DFT results

r2SCAN+rVV10//rev-vdW-DF2 run on reaction OH* → H* + O* on Al-terminated RuAl(100) precovered with 20.5 O per nm², A = 1.07 nm² (remark: the same calculation in rev-vdW-DF2 missed its lab check on clean surfaces' barriers; the surface itself rearranges; an adsorbed state may be short-lived; the layer has a lower arrangement that the search missed; the barrier may be too high, as the path starts above the reactants' lowest state; the saddle has no imaginary mode on a rigid slab; may include a further rebuilding of the surface) finished: reverse activation energy relative to the separately adsorbed products = 2.26 eV
ωB97M-V//r2SCAN+rVV10 run on α-AlF3(01-12) (CN = 5 site), reaction Al* + 3 F* + NH3(g) → Al vacancy + AlF3(NH3)(g) at a top Al atom (originally bonded to 5 F), cell area 1.92 nm² (remark: not checked against measurements) finished: overall reaction energy per atom removed = 3.67 eV
optB88-vdW//r2SCAN+rVV10 run on bare Ru(0001) surface, reaction aniline → NHPh* + H* (by N-H scission), supercell area of 1.01 nm² (remark: r2SCAN+rVV10 missed its lab check on barriers) finished: activation barrier from the adsorbed state = 0.94 eV, transition-state energy relative to the separated reactants = -1.80 eV
harmonic transition-state theory on RPBE//rev-vdW-DF2 run on the reaction SiI3* → SiI2* + I* on Si-terminated ZrSi2(021) (axes c < a < b) (remark: no saddle, as the path falls straight to the products) finished: log10 k_fwd (s⁻¹) at 200 °C = 12.9, log10 k_fwd (s⁻¹) at 300 °C = 12.8, log10 k_fwd (s⁻¹) at 400 °C = 12.8, common logarithm of the rate constant of the back reaction in s⁻¹ per site, at 300 °C and unit coverages = 4.1
B2GP-PLYP-D3(BJ)//ωB97X-D3(BJ) run on gas-phase bond fission of NiCl2(PH3) yielding NiCl(PH3) + Cl (remark: not checked against measurements; the double hybrid and the other functionals disagree) finished: BDE at 0 K = 2.23 eV
transition-state theory on r2SCAN+rVV10 run on TiN(100) (clean surface), reaction Hf(NEtMe)4 → Hf(NEtMe)3* + NEtMe* (Hf(NEtMe)4 = tetrakis(ethylmethylamido)hafnium), 1.16 nm² supercell, gas pressure 10 Pa (remark: this method missed its lab check on sticking probabilities; crowded by its periodic images; the product can fall back, so it assumes a further step that takes 1 s; with estimated vibrations) finished: log10 of the site-normalized net reaction rate in s⁻¹ at 150 °C, with competing channels neglected = -5.5, log10 of the site-normalized net reaction rate in s⁻¹ at 250 °C, with competing channels neglected = -4.6, log10 of the site-normalized net reaction rate in s⁻¹ at 350 °C, with competing channels neglected = -4.0, log10 of the site-normalized net reaction rate in s⁻¹ at 450 °C, with competing channels neglected = -4.9
DFT-r2SCAN run on amorphous 2:2:1 indium-gallium-zinc oxide, Ga atom (bonded to 4 O at 1.80 to 1.92 Å), quenched structure 3, no defects (remark: such values missed their lab check; a learned potential made the glass) finished: C_Q (e²qQ/h) of ⁷¹Ga = 20.4 MHz, electric field gradient asymmetry parameter = 0.66
scalar-relativistic r2SCAN run on single gas-phase pair of neutral Se and Hf atoms, lowest electronic state located, positive if the negative end points away from Hf finished: electric dipole moment μ(r = 0.35 Å) = -2.28 D, electric dipole moment μ(r = 0.4 Å) = -1.89 D, electric dipole moment μ(r = 0.45 Å) = -1.41 D, electric dipole moment μ(r = 0.5 Å) = 0.47 D, electric dipole moment μ(r = 0.6 Å) = 4.28 D, electric dipole moment μ(r = 0.7 Å) = 2.91 D
r2SCAN+rVV10 run on polar orthorhombic (Pca21) Hf0.5Zr0.5O2 with La on 6.25% of the cation sites and compensating vacancies on 1.56% of the O sites, (111) layer under equibiaxial strain of +1%, one Hf15Zr15La2O63 special quasi-random cell, domain-wall-free polarization reversal through the tetragonal phase (remark: not checked against measurements; the tetragonal structure is no minimum here, so the path may pass by others) finished: polarization reversal barrier = 59.8 meV per formula unit, energy offset of the reversed-polarization state from the starting state, without dopant migration = 39.7 meV per formula unit, c-axis spontaneous polarization, half the polarization change on switching = 45.2 μC/cm2, spontaneous polarisation normal to the film surface, Ps,⊥ = 26.0 μC/cm2
DFT-r2SCAN run on monoclinic HfO2 (P21/c), hydrogen–fluorine defect pair (H_i–F_O), lowest-energy structure taken separately for each charge (remark: the pair may not be bound; not checked against measurements) finished: (+2/0) level relative to the valence band maximum = 2.95 eV, pressure coefficient of ε(+2/0) − EV = 5 meV/GPa, shift per unit pressure of the (+2/0) trap depth measured from the conduction band edge, EC − ET = 0 meV/GPa
optB86b-vdW on r2SCAN geometries run on trigonal N1 Ta2 (P-31m), molybdenum diffusion by exchange with a vacancy, on the Ta sublattice, in a pair with one Ta vacancy (remark: not checked against measurements; activation energies built on it missed their lab check) finished: barrier to migration parallel to the (001) plane = 3.56 eV, upper bound on the 3D migration barrier = 4.32 eV, energy of the highest solute–vacancy exchange transition state above the lowest-energy solute–vacancy pair = 3.37 eV
r2SCAN+rVV10 run on layered hexagonal (held flat) GaN with La on 33.3% of the cation sites, clamped to the wurtzite phase's (0001) plane at 0% biaxial strain, one quasi-random Ga32La16N48 cell finished: effective coordination number of gallium = 3.3, mean bond length of gallium atoms = 1.920 Å, effective coordination number of lanthanum = 4.1, mean bond length of lanthanum atoms = 2.400 Å, effective coordination number of nitrogen = 2.5, mean bond length of nitrogen atoms = 1.938 Å
DFT-HSE06 run on oxygen vacancy in amorphous gallium–zinc oxide (Ga:Zn atomic ratio 1:1), site-averaged (6 sites), O site coordinated by 1 Ga + 3 Zn (remark: a learned potential made the glass; not checked against measurements; the RPA puts such levels lower in energy) finished: (+2/0) level's depth below the conduction band minimum = 0.42 eV, energy separation EC − ET for the +2/0 transition, each charge state having made any downhill hop = 0.10 eV
PBE0-D3(BJ)//ωB97X-D3(BJ) run on gaseous ZrI⁻, triplet, anion of: zirconium monoiodide (remark: the singlet is spin-contaminated, so the true gap is probably about twice this) finished: singlet–triplet electronic energy gap (ES − ET) = 0.28 eV
r2SCAN+rVV10 run on low-cristobalite SiO2(101) with 4.9 single silanol groups per square nanometre, reaction O-Hf(NEtMe)3* + glycol → O-Hf(NEtMe)2(OCH2CH2OH)* + HNEtMe (co-reactant's ligand exchange; following O-H* + Hf(NEtMe)4 → O-Hf(NEtMe)3* + HNEtMe; the grafted Hf is bonded to one O and one OH of the surface), surface supercell of 1.63 nm² finished: ΔZPE‡ (transition state minus adsorbed state) = -0.08 eV, ZPE correction to the transition state energy, referenced to the separated reactants = -0.05 eV, ZPE correction to the adsorption energy of the unreacted adsorbed state = 0.03 eV, zero-point vibrational energy (ZPVE) correction to the reaction energy between separated reactants and separated products = 0.00 eV
ωB97M-V//r2SCAN+rVV10 run on Ta(NMe2)5 adsorbed on bare AlN(10-10), not dissociated, surface concentration 0.59E14 cm-2 (remark: not checked against measurements; partly dissociated, with a bond stretched by over 18%; at best metastable, as a reacted form is lower in r2SCAN+rVV10) finished: ΔE_ads (negative means binding) = -3.48 eV
ωB97M-V/SMD//B3LYP-D4 run on Ga-O scission by HO2⁻(aq) (no O-O scission in the anion, Ga2O3 modeled as the cluster Ga(OH)2(H2O)-OGa(OH)2(H2O)), 3 additional explicit waters, etchant concentration 1 mol/L, via initial coordination of the entering group to the metal (remark: this method missed its lab check; the metal has fewer neighbors than in many solids, so may react far more easily than its film; the metal may hold too few waters; ωB97M-V's barriers on metals are below measured ones; forms with a further bridge, which can be much lower, were left out) finished: gas-phase electronic contribution to ΔG‡ at 25 °C = 49.8 kJ/mol, contribution of implicit solvation to the free energy of activation at 25 °C = -9.2 kJ/mol, ZPE correction to the activation free energy at 25 °C = 0.3 kJ/mol, thermal enthalpy contribution to ΔG‡ at 25 °C = -1.3 kJ/mol, −TΔS contribution to ΔG‡ at 25 °C = 2.4 kJ/mol
r2SCAN+rVV10 run on metal-ferroelectric-metal stack of (001)-oriented P4mm BaTiO3 and Pt(001) electrodes at zero bias, 21 cation planes thick, ending in BaO, fcc Pt strained to fit the film, abrupt single-domain model (remark: not checked against measurements) finished: polarization perpendicular to the film for the geometry of its central layers, taken at zero electric field = 37.8 μC/cm2, D (mid-film) = 38.4 μC/cm2, strain normal to the interface at the film's mid-thickness, taking bulk with the same in-plane lattice as zero = 0.4 %, avg. out-of-plane polar cation–anion offset (bulk) = 0.14 Å
RPBE//rev-vdW-DF2 run on the reaction Al(CH3)(Cp)* → Al(Cp)* + CH3* on Al-terminated γ-TiAl(110) finished: activation energy (Ea) relative to the adsorbed reactant state = 0.04 eV
PW6B95-D3(BJ)//ωB97X-D3(BJ) run on gas-phase reaction Si(CH3)2(N(CH3)2)2 + cyclo[NHSiH2NHSiH2] → Si(CH3)2(N(CH3)2)(NHSiH2NHSiH2N(CH3)2), second reactant: a molecular model of a silazane ring of two Si; surface modeled: silicon nitride (remark: not checked against measurements; a structure keeps a stray imaginary mode) finished: enthalpy of activation at 298 K (singlet pathway, from separated reactants) = 39.8 kJ/mol
DFT-PBEsol run on surface-hydroxylated α-Al2O3(0001) with bridge-bonded OH at an areal density of 15.3 nm⁻², band of the rock of CH3 bonded to Si (the 3rd highest in wavenumber of 3 such; one mode per cell) at the reacting site after the step O-H* + SiMe3Cl → O-SiMe3* + HCl, simulation cell of 1.4 nm² (remark: not checked against measurements; the product may have lower forms; rough, from few k-points) finished: in-plane infrared intensity Ix + Iy per cell = 0.2 km/mol
DFT-PBEsol run on orthorhombic Hf1 Si2 (Cmcm), off-center N on the Si site, Wyckoff 4c site of Si, shortest interatomic distance 2.39 Å (to Si) (remark: not checked against measurements) finished: ΔEf relative to the most stable N site (Hf-rich limit set by E_f = 0 for a native defect) = 0.00 eV, ΔEf relative to the most stable N site (Si-rich limit set by E_f = 0 for a native defect) = 1.50 eV, E_f − E_f,min for N sites at mid-range chemical potentials = 0.16 eV
DFT-r2SCAN run on wurtzite-type AlN with lanthanum substituted on 33.3% of the cation sites, unstressed, disorder represented by a single Al32La16N48 quasirandom cell (remark: not checked against measurements) finished: unit-cell parameter a = 3.386 Å, cell parameter c = 5.410 Å
DFT-r2SCAN run on amorphous 2:1:3 indium-gallium-zinc oxide, O atom (bonded to 2 In and 1 Zn; to 3 In and 1 Zn without the defect; 3.13 Å from the defect) at an O vacancy (charge 0; the missing O was bonded to 2 In and 2 Zn; nearest metals Zn at 1.6 Å, In at 1.7 Å, In at 2.4 Å, Zn at 2.4 Å and Zn at 3.7 Å) (remark: not checked against measurements; a learned potential made the glass; with the core hole its sign may differ) finished: initial-state chemical shift of the O 1s binding energy from its mean in the defect-free film = -0.30 eV, O 1s binding energy shift without final-state effects, relative to the same atom in the absence of the defect = -0.12 eV
scalar-relativistic Hartree-Fock run on single gas-phase pair of neutral Fe and Se atoms, different orbitals for different spins, lowest state found (remark: unlike r2SCAN's) finished: Nα − Nβ at R = 0.9 Å = 0.00, Nα − Nβ at R = 1 Å = 4, Nα − Nβ at R = 1.1 Å = 4
RPBE at r2SCAN's lattice run on β-Si3N4, silicon–aluminum defect pair (Si_N–Al_Si), defect charge +4, Cs point symmetry finished: defect bond length d_Al-N (shortest) = 1.845 Å
DFT-r2SCAN run on monoclinic ZrO2 (P21/c), germanium–fluorine defect pair (Ge_Zr–F_O), charge -1, on the O site with 3 Zr at 2.05 to 2.16 Å, atom: Ge with 4 O at 1.93 to 2.39 Å and 1 F at 2.38 Å, part of the defect finished: net Bader charge on Ge in the ground state = 1.45 e
DFT-r2SCAN run on amorphous In2O3 (a-In2O3), In atom (bonded to 5 O; 3.90 Å from the defect) at interstitial H (charge +1; as a hydroxyl; nearest metals In at 2.6 Å, In at 2.6 Å, In at 2.6 Å, In at 3.1 Å and In at 3.5 Å) (remark: such values missed their lab check, which had only other elements; a learned potential made the glass) finished: ¹¹⁵In NQCC (C_Q) = 263 MHz, electric field gradient asymmetry parameter = 0.47
RPBE + transition-state theory with r2SCAN vibrations run on orthorhombic Hf1 Si1 (Pnma), Hf-rich by 0.2 at.% (remark: the same calculation in r2SCAN missed its lab check on diffusion in compounds; a lower path may exist) finished: activation energy for net-transport (non-tracer) diffusion of whole formula units along the c axis at 300 °C = 3.19 eV, log10 of the mass-transport (not tracer) diffusion coefficient of whole formula units in cm²/s at 100 °C along the c axis = -48.0, log10 of the mass-transport (not tracer) diffusion coefficient of whole formula units in cm²/s at 300 °C along the c axis = -32.5, log10 of the mass-transport (not tracer) diffusion coefficient of whole formula units in cm²/s at 400 °C along the c axis = -28.4
rev-vdW-DF2 run on reaction Al(iPr-amd)I2* → Al(iPr-amd)I* + I* on Al-terminated θ-CuAl2(001), iPr-amd: N,N'-diisopropylacetamidinate finished: dTS(Al-I), breaking bond = 3.81 Å, modulus of the imaginary harmonic frequency of the transition structure on a rigid slab = 12 cm-1, q_ads(TS), net Bader charge = -1.86 e, zero-point energy correction to the forward activation energy = -0.01 eV
r2SCAN+rVV10//rev-vdW-DF2 run on Mo(CH2CHCH2)2* → Mo(CH2CHCH2)(CH2CHCH)* + H* on Mo(110) (remark: this method puts whole depositions too far uphill) finished: reaction energy for separately adsorbed reactants and products = -0.04 eV
DFT-r2SCAN run on amorphous indium gallium oxide with an atomic In:Ga ratio of 2:1, O atom (bonded to 2 In and 1 Ga; 2.30 Å from the defect) at an O vacancy holding one H (charge +1; as H on metal; the missing O was bonded to 2 In and 1 Ga; nearest metals Ga at 1.9 Å, In at 2.0 Å, In at 2.1 Å, Ga at 3.4 Å and In at 3.6 Å) (remark: not checked against measurements; a learned potential made the glass; without the cell's charged background, about 0.2 eV higher per unit of positive charge; with the core hole its sign may differ) finished: initial-state chemical shift of the O 1s binding energy from its mean in the defect-free film = 0.14 eV, O 1s binding energy shift without final-state effects, relative to the same atom in the absence of the defect = 0.28 eV